Calculated properties

ScMgAl (space group #74) | PBEsol | softest optical mode frequency at q = 0 (negative if unstable) 102.9 1/cm | electron-phonon coupling constant λ 0.353 | 300 K electron mean free path 4.949 nm